## amorphous SiO₂ surface at a coverage of 4.1 OH per nm², N atom (in C8H25MoN4; bonded to H, 2 C and Mo) of reacted Mo(NMe2)4 (turned into C8H25MoN4 (with H from the slab, on O)), coverage 0.69 × 10¹⁴ cm⁻²
r2SCAN ΔSCF on r2SCAN+rVV10 geometries results
remark: its lab check passed, but had no case like this; one small patch, and a learned potential made the glass; the surface is metastable, as it has a lower form; other products may be lower
core-level N 1s binding energy (from the vacuum level of the adsorbate-free surface, calibrated to one measured line): 404.91 eV

## β-Si₃N₄(0001) (6.0 NH₂/nm², 6.0 NH/nm²), surface N atom (bonded to 2 H and 2 Si; donating 2 H bonds to N; 1.4 Å below the adsorbate-free surface's top heavy atom) beside intact adsorbed GeCl4, coverage 0.67 × 10¹⁴ cm⁻²
HSE06 ΔSCF on r2SCAN+rVV10 geometries results
remark: its lab check passed, but had no case like this; a bond of the surface opens
core-level N 1s binding energy (from the vacuum level of the adsorbate-free surface, calibrated to one measured line): 402.94 eV
core-level N 1s binding-energy shift (relative to the substrate's own line): 2.50 eV